Computed values

M06-SX gives tetragonal Ga4P3Sb (I-42m) a computed bandgap of 1.64 eV.
HSE06+D3 gives cubic CH4 (I-43m) (at 0.5 GPa) a mean nearest-neighbor separation of 1.088 Å, a d_min(C–first shell) of 1.088 Å and a maximum first-shell C–neighbour separation r_max of 1.088 Å.
DFT-HSE06 gives rhombohedral Al3B2P3As2 (R3m) (-1.5% biaxial strain in the (0001) plane) an a of 3.604 Å, a lattice parameter c of 46.12 Å, a density of 3.317 g/cm³, a mean nearest-neighbor separation of 2.170 Å, a d_min(As–first shell) of 2.074 Å and a maximum first-shell As–neighbour separation r_max of 2.467 Å.
r2SCANh gives hexagonal Zn3S2Te (P6_3mc) a computed bandgap of 1.31 eV.
GLLB-SC gives monoclinic Ge3SSeTe (Cm) an electron effective mass m* of 0.19 m_e.
DFT-r2SCAN predicts that BeMg4S5 (I-4m2) has a ΔHf of -1.53 eV/atom.
DFT-r2SCAN predicts that Heusler FeCo2Sn has a mean density of states in a window of roughly ±0.2 eV centred on EF of 0.145 states/eV per atom, a spin polarization ratio near the Fermi energy of 97.76 % and a largest local magnetic moment (spin contribution) of 3.206 μB.
SevenNet-0 (machine-learned potential) gives orthorhombic CsLi2Sb (Pmmn) a VRH shear modulus G of 10.58 GPa, a Hill-averaged Young's modulus of 25.49 GPa, a Hill-averaged Poisson ratio of 0.204, a longitudinal sound velocity vl (polycrystalline) of 2.812 km s⁻¹, a shear sound speed (polycrystalline) of 1.714 km s⁻¹ and a Debye temperature from elastic wave velocities of 179.5 K.
SevenNet-l3i5 (machine-learned potential) predicts that Ta5Cr (P4/mmm) has a ΔHf of 0.02 eV/atom.
MS0 gives rhombohedral InGaY2N4 (R3m) a volume of 15.9 Å³ per atom.
DFT (LDA) predicts that hexagonal LaAuPb (P6_3mc) (remark: doubtful: it includes the strain energy of another functional's geometry) has a ΔHf of -0.75 eV/atom.
DFT-PBEsol predicts that MgCuNi2C (P4/mmm) has a lowest zone-centre optic mode frequency (negative when imaginary) of 121.5 cm⁻¹.
DFT-PBEsol gives trigonal YBiO2S (P3m1) (on the lattice of LaBiO2S) (remark: without LO-TO splitting) a top zone-centre optical mode of 410 cm⁻¹.
DFT-HSE06 gives rhombohedral InNiF6 (R-3) (+1.5% uniaxial strain along [0001]) (remark: doubtful: the run may have ended in a false, metastable or unconverged electronic or spin state) a computed bandgap of 1.96 eV.
DFT-r2SCAN gives orthorhombic Ti3Sn (remark: without LO-TO splitting) a top zone-centre optical mode of 285 cm⁻¹.
BEEF-vdW predicts that tetragonal YScP (I4/mmm) has a volume of 20.8 Å³ per atom.